Simulation summary

a freestanding ZrO2 membrane with (001) faces and 4 cation layers, derived from the polar oIII polymorph (Pca2_1) (polar axis c, with 2 × (O replaced by 2 F) on each face per 27 Å² cell, faces named by its polarization as cut) was studied in one-shot HSE06 on r2SCAN+rVV10 orbitals and geometries (remark: not checked against measurements), where its energy of the crystal that it was cut from relative to the bulk monoclinic (P21/c) phase equals 62.4 meV per cation.

Within LDA on r2SCAN+rVV10 geometries, a vacuum-separated Hf0.5Zr0.5O2 (001) slab containing 2 cation planes and constructed from the tetragonal structure (space group P42/nmc) (indexed on a 3.6 × 3.6 × 5.2 Å cell, Hf and Zr in alternate planes, bare, held to its symmetry) (remark: not checked against measurements) is found to have an energy of the crystal that it was cut from relative to the bulk monoclinic (P21/c) phase of 84.5 meV per cation.

Within LDA on r2SCAN+rVV10 geometries, a free-standing (101) film of 2 cation layers cut from polar orthorhombic (Pmn21) HfO2 (indexed on a 3.4 × 5.1 × 3.8 Å cell, bare, faces named by its polarization as cut) (remark: not checked against measurements) is found to have an energy of the crystal that it was cut from relative to the bulk monoclinic (P21/c) phase of 101.0 meV per cation.